## a free-standing (-111) film of 6 cation layers cut from monoclinic (P21/c) ZrO2, bare, doped with 2 Gd for Zr and 1 O vacancy per 44 Å² cell, dopants in the second cation layer
PBEsol on r²SCAN+rVV10 geometries results
remark: the same calculation in r2SCAN+rVV10 missed its lab check; includes a move of the O vacancy to the surface
segregation energy relative to the film center (negative if favorable): -0.518 eV per Gd